Calculated properties

According to a mean-field microkinetic model on r²SCAN+rVV10//rev-vdW-DF2 (worse than guessing on published processes), thermal ALD of CuAl2 on Al/Cu-terminated θ-CuAl2(101) from Cu(P(CH3)3)Cp, then AlI3, then H2 (doses: 10 Pa for 2 s then 100 Pa for 10 s then 100 Pa for 10 s, with 5 s purges) (remark: this model missed its lab check; the precursor already loosens a ligand as it lands; the model has no sink for the precursor's carbon, so any that stays limits growth; saturation is unsure, as dense layers rebuild the surface; self-limited growth, off the film's composition) has a net Al growth per cycle (100 °C) of 0.00 atoms/nm², a net Cu growth per cycle (100 °C) of 3.0 atoms/nm², a net Al growth per cycle (300 °C) of 0.00 atoms/nm², a net Cu growth per cycle (300 °C) of 13 atoms/nm², a net Al growth per cycle (400 °C) of 0.010 atoms/nm² and a net Cu growth per cycle (400 °C) of 11 atoms/nm².
According to a mean-field microkinetic model on r²SCAN+rVV10//rev-vdW-DF2 (worse than guessing on published processes), Ni2Al3-on-Ni2Al3(10-11) thermal ALD (Al-terminated starting surface, Ni(CO)4 pulse then AlH(CH3)2 pulse) (doses: 10 Pa for 2 s then 100 Pa for 10 s, with 5 s purges) (remark: this model missed its lab check; growth from the precursor alone may be false; the model has no sink for the precursor's carbon, so any that stays limits growth; the cycles deposit an excess of the co-reactant's metal, with solid Al2O3 favoured; the co-reactant alone keeps depositing its own metal) has a net Al growth per cycle (300 °C) of 170000 atoms/nm² and a net Ni growth per cycle (300 °C) of 0.00 atoms/nm².
According to a mean-field microkinetic model on rev-vdW-DF2 (worse than guessing on published processes), thermal ALD of RuAl on Al-terminated RuAl(100) from Ru(EtCp)2, then AlH3(N(CH3)3) (doses: 10 Pa for 2 s then 100 Pa for 10 s, with 5 s purges) (remark: this model missed its lab check; depends on steps whose barriers are unknown; the model has no sink for the precursor's carbon, so any that stays limits growth; the cycles deposit an excess of the co-reactant's metal, with solid Al4C3 favoured; the co-reactant alone keeps depositing its own metal) has a net Al growth per cycle (400 °C) of 120000 atoms/nm² and a net Ru growth per cycle (400 °C) of 0.00 atoms/nm².